Simulation summary

NiAsO<sub>4</sub> (I4<sub>1</sub>md, tetragonal) (calculated at 600 K) was studied in r2SCAN+U, where its lattice thermal conductivity κ<sub>L</sub> of an individual 100 nm crystallite along the a axis equals 4.2 W/mK, its phonon thermal conductivity in the b direction inside one 100 nm grain equals 4.2 W/mK and its lattice thermal conductivity κ<sub>L</sub> of an individual 100 nm crystallite along the c axis equals 8.7 W/mK.